Ir(111) with a quarter monolayer of O adsorbed at fcc hollows in a (2×2) pattern, surface Ir atom (bonded to H and 9 Ir; 1.2 Å below the adsorbate-free surface's top heavy atom; one of 3 alike) beside intact adsorbed GaEt3, areal coverage of 0.98 per square nanometer; PBEsol ΔSCF on r2SCAN+rVV10 geometries (remark: its lab check passed, but had no case like this; at best metastable, as a reacted form is lower); Ir 4f7/2 core-electron binding energy (CEBE) from E$_F$ on a scale anchored to one measured line 60.24 eV; Ir 4f7/2 BE shift from the substrate signal -0.57 eV